InGaZnO4 in the amorphous state, O atom (of a hydroxyl; neighbours Zn at 1.96 Å (which has 4 O), Ga at 2.08 Å (5 O), Zn at 2.31 Å (5 O); H at 0.970 Å; 0.97 Å from the defect) at interstitial H (charge -1; as a hydroxyl; nearest metals Zn at 2.4 Å, Ga at 2.4 Å, Zn at 2.7 Å, In at 3.1 Å and In at 3.3 Å) / r2SCAN (remark: not checked against measurements; a learned potential made the glass; metals trap two of the electrons, and in HSE06 such forms are almost never as stable as charge +1; includes a lasting rearrangement of the glass; without the cell's charged background, about 0.2 eV higher per unit of positive charge; with the core hole its sign may differ) / initial-state O 1s binding-energy shift (relative to its element's mean in the defect-free film) 0.72 eV / initial-state O 1s binding-energy shift (relative to the same atom without the defect) 1.44 eV